Simulation summary

When Mg3CdHg2Se2Te4 (P1) is calculated with evGW0@r2SCAN, the calculated energy band gap is 1.89 eV. We ran DFT (LDA) on Ga₈PAs₃Sb₄ (R3m) and found that its calculated energy band gap is 0.00 eV. We ran hybrid DFT (HSE06) on C54 TiSi2 (Fddd) (-0.8% biaxial strain in the (100) plane) and found that its calculated energy band gap is 0.00 eV. In experiments on unstrained TiSi2 (face-centred orthorhombic, Fddd), the band gap is 0 eV (a metal, no gap). We ran hybrid DFT (HSE06) on TiNi₂B₂ (I4/mmm) and found that its calculated energy band gap is 0.00 eV. When La₄P₃Se (I4/mmm) is calculated with WC, the calculated energy band gap is 0.00 eV. When AlNb₄ (C2/m) is calculated with hybrid DFT (HSE06), the calculated energy band gap is 0.00 eV. We ran HSE03 on RbK₂NaBr₄ (P2/m) (+3% biaxial strain in the (001) plane, other dimensions held) and found that its calculated energy band gap is 4.92 eV. We ran evGW@r2SCAN on CuGeF₆ (P1̄) (-0.5% biaxial strain in the (001) plane) and found that its calculated energy band gap is 9.33 eV. When BaNaMg₂In₂ (P3̄m1) is calculated with hybrid DFT (HSE06), the calculated energy band gap is 0.00 eV. When InGaZnO4 (R3m) (+2% uniaxial strain along [0001]) is calculated with PBEsol0, the calculated energy band gap is 3.53 eV. In the lab, unstrained InGaZnO4 (R-3m) shows a band gap of 3.5 eV (single crystal). When RbCsSc₂S₄ (P6̄m2) is calculated with hybrid DFT (HSE06), the calculated energy band gap is 2.72 eV. We ran DFT (r2SCAN) on BAlPSb (R3m) and found that its calculated energy band gap is 0.93 eV.